Calculated properties

(100) Ca₂GeSe₄ surface in Pnma, #62, against: water
functional: r2SCAN+rVV10
remark: about 0.6 eV less on a face of like energy
semilocal ionisation energy: 6.65 eV
semilocal electron affinity: 4.48 eV

(101) NaLiGa₂Te₄ surface in I-4, #82, against: water
functional: r2SCAN+rVV10
remark: from the mean of two faces 0.6 eV apart
semilocal ionisation energy: 5.47 eV
semilocal electron affinity: 3.46 eV

(001) BaSrBe₄N₄ surface in I4/mcm, #140
functional: r2SCAN+rVV10
semilocal ionisation energy: 1.18 eV
semilocal electron affinity: -0.22 eV

Mg3WO6 in I4/mmm, (001) surface
functional: r2SCAN+rVV10
semilocal ionisation energy: 8.27 eV
semilocal electron affinity: 7.75 eV

(0001) Ca₂(CN₂)F₂ surface in P-3m1, #164
functional: r2SCAN+rVV10
semilocal ionisation energy: 5.76 eV
semilocal electron affinity: 1.30 eV

TbRhO3 in P21/m, (121) surface
functional: r2SCAN+rVV10
remark: 4f levels left out
semilocal ionisation energy: 5.52 eV
semilocal electron affinity: 4.52 eV

(100) CsSrSb surface in Pnma, #62
functional: r2SCAN+rVV10
remark: edges about 0.3 eV deeper on a face of like energy
semilocal ionisation energy: 2.52 eV
semilocal electron affinity: 0.66 eV

(H3O)Cd(HCl)BrClF in C2/m, (001) surface
functional: r2SCAN+rVV10
semilocal ionisation energy: 8.49 eV
semilocal electron affinity: 5.28 eV

(010) TlAt surface in Cmcm, #63
functional: r2SCAN+rVV10
remark: about 0.4 eV more on a face of like energy
semilocal ionisation energy: 4.95 eV
semilocal electron affinity: 3.17 eV

CaAl2S4 in P-3m1, (0001) surface
functional: r2SCAN+rVV10
semilocal ionisation energy: 5.65 eV
semilocal electron affinity: 3.37 eV

Na2(BH4)Cl in P4/nbm, (001) surface
functional: r2SCAN+rVV10
semilocal ionisation energy: 7.05 eV
semilocal electron affinity: 0.46 eV

(100) Rb₂CuAs surface in Cmcm, #63
functional: DFT-r2SCAN
semilocal ionisation energy: 1.31 eV
semilocal electron affinity: 0.00 eV

(110) InPSe₂S₂ surface in P1, #1
functional: r2SCAN+rVV10
remark: from the mean of two unlike faces
semilocal ionisation energy: 6.79 eV
semilocal electron affinity: 4.59 eV

(010) Bi₂OF₄ surface in Cmcm, #63
functional: r2SCAN+rVV10
remark: the crystal distorts in a learned potential
semilocal ionisation energy: 8.27 eV
semilocal electron affinity: 5.42 eV

(101) Cs₂RbAl₂AsSe₃ surface in Pnma, #62
functional: r2SCAN+rVV10
semilocal ionisation energy: 2.91 eV
semilocal electron affinity: 0.61 eV

Cs2Cu2TiSiO6 in P2/c, (010) surface
functional: r2SCAN+rVV10
semilocal ionisation energy: 1.72 eV
semilocal electron affinity: 0.19 eV

(12-30) β-Ge₃N₄ surface in P6₃/m, #176
functional: DFT-r2SCAN
semilocal ionisation energy: 6.98 eV
semilocal electron affinity: 4.27 eV

(001) Sr₂AlO₃I surface in P4/nmm, #129
functional: r2SCAN+rVV10
semilocal ionisation energy: 6.33 eV
semilocal electron affinity: 2.91 eV

Na3YIn2S6 in C2/m, (131) surface, atoms: as cut, against: water
functional: DFT-r2SCAN
semilocal ionisation energy: 5.40 eV
semilocal electron affinity: 2.85 eV

Rb2PtI6 in Fm-3m, (111) surface, against: TiO2
functional: r2SCAN+rVV10
remark: about 0.6 eV more on a face of like energy
semilocal ionisation energy: 5.58 eV
semilocal electron affinity: 5.17 eV

(010) NaLiCdSiSe₄ surface in Pc, #7, against: water
functional: r2SCAN+rVV10
semilocal ionisation energy: 5.15 eV
semilocal electron affinity: 2.95 eV

(112) CsSe₃S₃ surface in P-1, #2
functional: r2SCAN+rVV10
remark: about 0.4 eV less on a face of like energy
semilocal ionisation energy: 4.90 eV
semilocal electron affinity: 3.53 eV

(100) MgInF₃ surface in Pm-3m, #221
functional: r2SCAN+rVV10
remark: about 0.3 eV less on a face of like energy
semilocal ionisation energy: 5.35 eV
semilocal electron affinity: 2.29 eV

(100) PbGaF₇ surface in P2₁, #4, atoms: as cut
functional: r2SCAN+rVV10
semilocal ionisation energy: 9.55 eV
semilocal electron affinity: 7.37 eV